## c-In2O3, oxygen vacancies, q = +2, no scattering by free electrons or holes
PBEsol (partly with r2SCAN force constants) + T-matrix and Boltzmann transport results
remark: the same calculation in r2SCAN missed its lab check on dopants that give free carriers; the defect's scattering is probably a little low; the change in the bonds probably reaches beyond the atoms calculated; a lower structure may have been missed; this charge state may not be the stable one
lattice thermal conductivity at 300 K (1e17 defects/cm³): 12.8 W/(m K)
lattice thermal conductivity at 300 K (1e18 defects/cm³): 12.8 W/(m K)
lattice thermal conductivity at 300 K (1e19 defects/cm³): 12.6 W/(m K)
lattice thermal conductivity at 300 K (1e20 defects/cm³): 11.1 W/(m K)
lattice thermal conductivity at 300 K (1e21 defects/cm³): 7.00 W/(m K)

## zinc-blende BP (space group F-43m), W on B's site, charge -1, no free-carrier scattering, 1e20 defects/cm³
HSE06 (partly with r2SCAN force constants) + T-matrix and Boltzmann transport results
remark: the same calculation in r2SCAN missed its lab check on dopants that give free carriers; from a small supercell, whose images affect the defect strongly
lattice thermal conductivity at 300 K (with only the defect's mass change): 133 W/(m K)
lattice thermal conductivity at 300 K (with only the defect's force-constant change): 236 W/(m K)

## rhombohedral Ga1 In1 O4 Zn1 (space group R3m, No. 160), oxygen vacancies, ordered structure, O site coordinated by 1 Ga and 3 In, +2 charge state, electron-phonon scattering neglected, defect concentration 1×10²⁰ cm⁻³
r2SCAN + T-matrix and Boltzmann transport results
remark: this method missed its lab check on dopants that give free carriers; the defect's scattering is probably a little low; the real, disordered material conducts heat much less well; a lower structure may have been missed; this charge state may not be the stable one
lattice thermal conductivity at 300 K (perpendicular to c): 22.5 W/(m K)
lattice thermal conductivity at 300 K (along c): 17.0 W/(m K)

## alpha-Al2O3 (space group R-3c, No. 167), antimony-on-aluminum substitution, neutral defects, 1 × 10²⁰ cm⁻³, directionally averaged
PBEsol (partly with r2SCAN force constants) + T-matrix and Boltzmann transport results
remark: the same calculation in r2SCAN missed its lab check; may not be converged in the phonon mesh
lattice thermal conductivity at 300 K (free paths limited by boundaries to 20 nm): 10.1 W/(m K)
lattice thermal conductivity at 300 K (free paths limited by boundaries to 100 nm): 15.0 W/(m K)
lattice thermal conductivity at 300 K (free paths limited by boundaries to 1000 nm): 20.8 W/(m K)

## zinc-blende AlP, tungsten-on-aluminum substitution, defect density 1e20 cm-3, +1 charge state, 2 unpaired spins, electron-phonon scattering not included
HSE06 (partly with r2SCAN force constants) + T-matrix and Boltzmann transport results
remark: the same calculation in r2SCAN missed its lab check on dopants that give free carriers; leaves out scattering by the defect's spin or reorientation
lattice thermal conductivity at 300 K (with only the defect's mass change): 40.1 W/(m K)

## zinc-blende GaP (space group F-43m), Cu on Ga's site, charge -2, no free-carrier scattering, 1e20 defects/cm³
HSE06 (partly with r2SCAN force constants) + T-matrix and Boltzmann transport results
remark: the same calculation in r2SCAN missed its lab check on dopants that give free carriers; the defect's scattering is probably a little low; the change in the bonds probably reaches beyond the atoms calculated
lattice thermal conductivity at 300 K (with only the defect's force-constant change): 77.1 W/(m K)

## alpha-Ga2O3 (space group R-3c), Si on Ga's site, charge +1, no free-carrier scattering, 1e20 defects/cm³, averaged over directions
PBEsol (partly with r2SCAN force constants) + T-matrix and Boltzmann transport results
remark: the same calculation in r2SCAN missed its lab check on dopants that give free carriers; the defect's scattering is probably a little low
lattice thermal conductivity at 300 K (with only the defect's force-constant change): 14.6 W/(m K)

## wurtzite GaN, hydrogen-on-nitrogen substitution, uncharged, H shifted off its lattice site, akin to an interstitial next to a vacancy, 1E20 defects per cm³
PBEsol (partly with r2SCAN force constants) + T-matrix and Boltzmann transport results
remark: the same calculation in r2SCAN missed its lab check; from a small supercell, whose images affect the defect strongly
lattice thermal conductivity at 300 K (perpendicular to c): 79.7 W/(m K)
lattice thermal conductivity at 300 K (along c): 77.9 W/(m K)

## diamond cubic Si (space group Fd-3m), interstitial W, neutral
PBEsol (partly with r2SCAN force constants) + T-matrix and Boltzmann transport results
remark: the same calculation in r2SCAN missed its lab check; rough, as it's largely extrapolated to long waves; from a small supercell, whose images affect the defect strongly
lattice thermal conductivity at 300 K (1e21 defects/cm³): 12.4 W/(m K)

## 4H-SiC (space group P63mc), Ni on C's site, 4H polytype, quasi-cubic (k) C site, charge +2, Ni relaxed off the site, like an interstitial beside a vacancy, no free-carrier scattering, 1e20 defects/cm³
r2SCAN + T-matrix and Boltzmann transport results
remark: this method missed its lab check on dopants that give free carriers; the defect's scattering is probably a little low
lattice thermal conductivity at 300 K (perpendicular to c): 138 W/(m K)
lattice thermal conductivity at 300 K (along c): 130 W/(m K)

## cassiterite (SnO2), indium-on-tin substitution, defects of charge -1 at 1×10²⁰ cm⁻³, no scattering by free electrons or holes, mean over crystal directions
r2SCAN + T-matrix and Boltzmann transport results
remark: this method missed its lab check on dopants that give free carriers; the defect's scattering is probably a little low
lattice thermal conductivity at 300 K (free paths limited by boundaries to 20 nm): 11.5 W/(m K)
lattice thermal conductivity at 300 K (free paths limited by boundaries to 100 nm): 22.1 W/(m K)
lattice thermal conductivity at 300 K (free paths limited by boundaries to 1000 nm): 35.2 W/(m K)

## cubic BAs (space group F-43m, No. 216), zinc-on-boron substitution, charge state -1, free-carrier scattering neglected, defect concentration 1 × 10²⁰ cm⁻³
HSE06 (partly with r2SCAN force constants) + T-matrix and Boltzmann transport results
remark: the same calculation in r2SCAN missed its lab check on dopants that give free carriers
lattice thermal conductivity at 300 K (free paths limited by boundaries to 20 nm): 18.7 W/(m K)
lattice thermal conductivity at 300 K (free paths limited by boundaries to 100 nm): 48.8 W/(m K)
lattice thermal conductivity at 300 K (free paths limited by boundaries to 1000 nm): 94.8 W/(m K)

## ZB InP, nickel interstitial defect, neutral charge state, defect density 1×10²⁰ cm⁻³
HSE06 (partly with r2SCAN force constants) + T-matrix and Boltzmann transport results
remark: the same calculation in r2SCAN missed its lab check; rough, as an atom is too loosely held to be harmonic
lattice thermal conductivity at 300 K (with only the defect's force-constant change, as if it had no mass): 34.5 W/(m K)

## MgO (space group Fm-3m), Au on Mg's site, charge -1, no free-carrier scattering
HSE06 (partly with r2SCAN force constants) + T-matrix and Boltzmann transport results
remark: the same calculation in r2SCAN missed its lab check on dopants that give free carriers; the defect's scattering is probably a little low; may not be converged in the phonon mesh
lattice thermal conductivity at 300 K (1e17 defects/cm³): 54.8 W/(m K)
lattice thermal conductivity at 300 K (1e18 defects/cm³): 54.4 W/(m K)
lattice thermal conductivity at 300 K (1e19 defects/cm³): 51.6 W/(m K)
lattice thermal conductivity at 300 K (1e20 defects/cm³): 37.5 W/(m K)
lattice thermal conductivity at 300 K (1e21 defects/cm³): 13.6 W/(m K)

## BN (space group F-43m), interstitial Si, neutral, 1e20 defects/cm³
r2SCAN + T-matrix and Boltzmann transport results
remark: this method missed its lab check
lattice thermal conductivity at 300 K (free paths limited by boundaries to 20 nm): 47.5 W/(m K)
lattice thermal conductivity at 300 K (free paths limited by boundaries to 100 nm): 96.1 W/(m K)
lattice thermal conductivity at 300 K (free paths limited by boundaries to 1000 nm): 143 W/(m K)

## wurtzite AlN (space group P63mc, No. 186), carbon-on-aluminum substitution, 1E20 defects/cm3 of charge -1, C relaxes away from the ideal site, no phonon scattering by carriers, direction-averaged
PBEsol (partly with r2SCAN force constants) + T-matrix and Boltzmann transport results
remark: the same calculation in r2SCAN missed its lab check on dopants that give free carriers; the defect's scattering is probably a little low
lattice thermal conductivity at 300 K (free paths limited by boundaries to 20 nm): 26.3 W/(m K)
lattice thermal conductivity at 300 K (free paths limited by boundaries to 100 nm): 53.9 W/(m K)
lattice thermal conductivity at 300 K (free paths limited by boundaries to 1000 nm): 98.7 W/(m K)

## wurtzite BeO, hydrogen-on-oxygen substitution, defects of charge +1 at 1×10²⁰ cm⁻³, no scattering by free electrons or holes, mean over crystal directions
HSE06 (partly with r2SCAN force constants) + T-matrix and Boltzmann transport results
remark: the same calculation in r2SCAN missed its lab check on dopants that give free carriers
lattice thermal conductivity at 300 K (with only the defect's mass change): 303 W/(m K)

## zinc-blende GaSb (space group F-43m), H on Sb's site, charge -2, H relaxed off the site, like an interstitial beside a vacancy, no free-carrier scattering
PBEsol (partly with r2SCAN force constants) + T-matrix and Boltzmann transport results
remark: the same calculation in r2SCAN missed its lab check on dopants that give free carriers; the defect's scattering is probably a little low; rough, as it's largely extrapolated to long waves; from a small supercell, whose images affect the defect strongly; the host's gap nearly or wholly closes in this functional; rough, as an atom is too loosely held to be harmonic
lattice thermal conductivity at 300 K (1e21 defects/cm³): 1.71 W/(m K)

## diamond (C), substitutional vanadium, q = +1, V relaxed off-site, no electron–phonon scattering
HSE06 (partly with r2SCAN force constants) + T-matrix and Boltzmann transport results
remark: the same calculation in r2SCAN missed its lab check on dopants that give free carriers; rough, as it's largely extrapolated to long waves; from a small supercell, whose images affect the defect strongly
lattice thermal conductivity at 300 K (1e21 defects/cm³): 219 W/(m K)

## zinc-blende GaAs (space group F-43m), Te on As's site, charge +1, no free-carrier scattering, 1e20 defects/cm³
HSE06 (partly with r2SCAN force constants) + T-matrix and Boltzmann transport results
remark: the same calculation in r2SCAN missed its lab check on dopants that give free carriers
lattice thermal conductivity at 300 K (with only the defect's mass change): 39.2 W/(m K)

## β-Si3N4 (space group P63/m), O on N's site, 2c (on the threefold axis) N site, charge -1, no free-carrier scattering, 1e20 defects/cm³, averaged over directions
r2SCAN + T-matrix and Boltzmann transport results
remark: this method missed its lab check on dopants that give free carriers; this method makes the pure crystal's conductivity far too high
lattice thermal conductivity at 300 K (with only the defect's mass change): 203 W/(m K)

## diamond-cubic Ge (space group Fd-3m), Cr on Ge's site, charge -1, 3 unpaired electrons, no free-carrier scattering
PBEsol (partly with r2SCAN force constants) + T-matrix and Boltzmann transport results
remark: the same calculation in r2SCAN missed its lab check on dopants that give free carriers; leaves out scattering by the defect's spin or reorientation; from a small supercell, whose images affect the defect strongly; the host's gap nearly or wholly closes in this functional
lattice thermal conductivity at 300 K (1e17 defects/cm³): 49.3 W/(m K)
lattice thermal conductivity at 300 K (1e18 defects/cm³): 46.1 W/(m K)
lattice thermal conductivity at 300 K (1e19 defects/cm³): 36.1 W/(m K)
lattice thermal conductivity at 300 K (1e20 defects/cm³): 19.7 W/(m K)
lattice thermal conductivity at 300 K (1e21 defects/cm³): 7.40 W/(m K)

## cubic InAs (space group F-43m, No. 216), fluorine-on-arsenic substitution, uncharged, F shifted off its lattice site, akin to an interstitial next to a vacancy, 1E20 defects per cm³
HSE06 (partly with r2SCAN force constants) + T-matrix and Boltzmann transport results
remark: the same calculation in r2SCAN missed its lab check; rough, as a distortion around the defect is nearly unstable
lattice thermal conductivity at 300 K (with only the defect's mass change): 24.7 W/(m K)
lattice thermal conductivity at 300 K (with only the defect's force-constant change): 9.58 W/(m K)